Computed values

transition-state theory on rev-vdW-DF2//r2SCAN+rVV10 (no better than guessing on published processes) gives the initial uptake of tricarbonyl(2,3-dimethylbutadiene)ruthenium with no inhibitor on bare Mo(110) versus methylated amorphous SiO2 (a model of SiOCH), with 2.8 Si-CH3 and 1.4 OH per nm² (precursor at 10 Pa) (remark: this method missed its lab check on sticking probabilities; first steps on ideal surfaces, not a film's selectivity; one patch of a glass that a learned potential made; the limits are for a further step that takes 1 s or no time; the slab may have a lower form; this approach missed its lab check on selectivity; uptake on Mo(110) may be too high; uptake on SiOCH may be too low) a lower bound on the base-10 logarithm of the uptake rate on Mo(110) relative to SiOCH at 250 °C of 12.6, a lower bound on the base-10 logarithm of the uptake rate on Mo(110) relative to SiOCH at 350 °C of 11.6, an upper estimate of log10 of the uptake rate on Mo(110) relative to SiOCH at 250 °C of 15.0 and an upper estimate of log10 of the uptake rate on Mo(110) relative to SiOCH at 350 °C of 14.0.
PBEsol gives a complex of the Ti vacancy and Sn replacing Ti (V(Ti)–Sn(Ti)) in C54 titanium disilicide (space group Fddd) (in the energetically most favorable arrangement on its migration route) (remark: a rival form or path lies close; not checked against measurements) a lowest principal elastic dipole moment (positive sign: defect expands the lattice) of 0.9 eV, an intermediate eigenvalue of the elastic dipole tensor (positive for lattice expansion) of 8.1 eV and a P1 (elastic dipole principal values ordered P1 ≥ P2 ≥ P3, positive for dilatation of the crystal) of 13.5 eV.
PBEsol + Boltzmann transport with a constant relaxation time gives heazlewoodite-type trinickel diselenide (r²SCAN geometry) (remark: the same calculation in r2SCAN missed its lab check on Hall coefficients for a constant mean free path) an initial slope dρ_H/dB of the ordinary Hall resistivity for B ∥ a at 295 K (negative if electron-like) of -1.85 ×10⁻¹⁰ m³/C, an initial slope dρ_H/dB of the ordinary Hall resistivity at 295 K for B ∥ c (negative if electron-like) of -1.06 ×10⁻¹⁰ m³/C and an orientationally averaged weak-field ordinary Hall coefficient at 295 K of -1.59 ×10⁻¹⁰ m³/C.
r2SCAN ΔSCF gives an In atom (with a share of the trapped electrons; neighbours O at 2.07, 2.11, 2.26 and 2.33 Å; nearest metal In at 3.05 Å; 2.78 Å from the defect) at interstitial H (charge -1; as a hydroxyl; nearest metals Zn at 2.4 Å, Zn at 2.5 Å, In at 2.6 Å, In at 2.6 Å and In at 2.8 Å) in amorphous oxide of In and Zn in the atomic ratio 1:2 (remark: not checked against measurements; a learned potential made the glass; it may ionize in a larger cell; metals trap two of the electrons, and in HSE06 such forms are almost never as stable as charge +1; includes a lasting rearrangement of the glass; without the cell's charged background, about 0.2 eV higher per unit of positive charge) an In 3d core-level shift (CLS) from the mean In binding energy in the pristine film of -0.53 eV.
r2SCAN+rVV10 gives an isolated GaN(0001) slab of 3 cation planes built from the P6_3mc wurtzite phase ((2×2) cell, OH⁻(ads) on the (+) face, H⁺(ads) on the (−) face, 3 of each per 35 Å²) (remark: not checked against measurements; sensitive to the arrangement of H; the k-mesh can miss a band edge) an E_vac − E_CBM(bulk) at the positive polar face of 4.54 eV and an electron affinity of the P− face measured from the bulk EC of 2.12 eV.
rev-vdW-DF2 predicts that the band of the symmetric C-O stretch of O bonded to C and Hf (mixed with the C-C stretch of C bonded to C and two O; skeletal bend at C bonded to C and two O; one mode per cell) at the reacting site after the step OH* + CF3COOH → O2CCF3* + H2O on hydroxyl-terminated monoclinic HfO2(-111) with 2.3 terminal and 2.3 bridged OH per nm² (slab model with a cell area of 1.3 nm²) (remark: such values missed their lab check in r2SCAN+rVV10; the product may have lower forms) has a vibrational frequency in the harmonic approximation of 1411 cm⁻¹.
r2SCAN + SOC + Boltzmann transport with a constant mean free path gives La2Ni5B4 (space group C2/m) (relaxed using the r2SCAN functional, b the shortest axis and a the longest) (remark: the same calculation in r2SCAN missed its lab check; so anisotropic that a polycrystal's value can lie far from the mean) an orientationally averaged weak-field ordinary Hall coefficient at 295 K of -0.264 ×10⁻¹⁰ m³/C.
r²SCAN gives tetragonal (P42/nmc) ZrO2 with Sn on 3.12% of the cation sites and uncompensated vacancies on 3.12% of the O sites (stress-free, one quasi-random Zr31SnO62 cell) (remark: the same calculation in r2SCAN+rVV10 missed its lab check) an energy above the polar orthorhombic phase (Pca2_1) of 7.0 meV per formula unit.
r2SCAN on r2SCAN+rVV10 geometries gives one H2 molecule in Al3O3N glass (bottleneck of one cell, ring = 5 Al + 2 N + 3 O, d(bottleneck center–nearest atom) = 1.67 Å in the unperturbed host, guest–host d_min = 1.71 Å for H···O) (remark: not checked against measurements; a learned potential made the glass; bonds of the glass change; for the intact gas, which may also react with the glass) an activation energy for permeation, from the gas phase to the top of the easiest path through the glass of 2.32 eV and a diffusion barrier (highest point on the lowest-barrier path through the glass, relative to the lowest-energy site) of 1.78 eV.
a collision-limit estimate on r2SCAN-D4//PBE0-D3(BJ) gives the gas-phase reaction [GaMe2(OAc)]2 → 2 GaMe2(OAc) (remark: not checked against measurements) an upper bound on log10(k∞/s⁻¹) at 200 °C of 11.1 and an upper bound on log10(k∞/s⁻¹) at 300 °C of 12.5.
r2SCAN on HSE06 geometries predicts that a complex of the N vacancy and C replacing Si (V(N)–C(Si)) in beta-silicon nitride (charge -2, spin 1/2, on the N site with 3 Si at a mean 1.74 Å, about C1 symmetry, nucleus: N with 1 C at 1.45 Å and 2 Si at 1.72 to 1.75 Å, 1.45 Å from the atom with the most spin) has a ¹⁴N nuclear quadrupole coupling constant of -3.45 MHz and a site spin magnetisation (Voronoi-cell integration) of 0.033 electrons.
r2SCAN-D4//ωB97X-D3(BJ) gives the gas-phase dissociative ionization e⁻ + SiH3CH2SiH2Me → SiH3CH2SiHCH3⁺ (rearranged) + H + 2 e⁻ (parent molecule: 1,3-disilabutane) (remark: not checked against measurements) a thermochemical threshold at 0 K of 10.04 eV.
a mean-field microkinetic model on RPBE//rev-vdW-DF2 (worse than guessing on published processes) gives the thermal ALD recipe for NiAl with Ni(CH2CHCH2)2 dosed before Al(CH3CH(CH2)CH3)3 on (110)-oriented, Al/Ni-terminated NiAl (doses: 10 Pa for 2 s then 100 Pa for 10 s, with 5 s purges) (remark: this model missed its lab check; growth from the precursor alone may be false; the model has no sink for the precursor's carbon, so any that stays limits growth; no growth of NiAl; that may be false, as this functional puts deposition too far uphill) a net growth per cycle (GPC) of Al at 400 °C of 0.00 atoms/nm² and a net growth per cycle (GPC) of Ni at 400 °C of 0.00 atoms/nm².
CCSD(T)//PBE0-D3(BJ) gives the gas-phase reaction SiMe3(iPr) → SiHMe3 + propene (remark: not checked against measurements) a one-step activation enthalpy at 298 K of 378.1 kJ/mol.
r2SCAN+rVV10//rev-vdW-DF2 gives Rh(111) with adsorbed N2O (remark: the same calculation in rev-vdW-DF2 missed its lab check; the slab's lower magnetic state isn't used) an adsorption energy, with more negative values meaning stronger binding of -0.79 eV and a formation energy referenced to gas-phase NH3, H2O and H2 of 4.09 eV.
transition-state theory on optB88-vdW//r2SCAN+rVV10 predicts that the reaction MoCl5 → MoCl4* + Cl* at a full inhibitor layer of butanethiol (bound by BuSH + OH* → C4H9S* + H2O; 4.1 per nm²), less one molecule per cell, on amorphous MoO3 slab with a surface OH density of 4.1 per nm², modeling the native oxide on molybdenum (10 Pa gas pressure, 1.46 nm² cell) (remark: not checked against measurements; a product has no bond to the surface, and might desorb; a structure isn't fully relaxed; a surface atom is drawn up, over an unknown barrier; from a constrained structure, not a true saddle; may be too low, as electrons probably enter the slab's coarsely sampled conduction band; one patch of a glass that a learned potential made; the product can fall back, so it assumes a further step that takes 1 s; with estimated vibrations) has a log10 of the site-normalised net rate (s⁻¹) at 250 °C, parallel reactions not considered of 2.0, a log10 of the site-normalised net rate (s⁻¹) at 400 °C, parallel reactions not considered of -0.8 and a log10 of the site-normalised net rate (s⁻¹) at 550 °C, parallel reactions not considered of -3.2.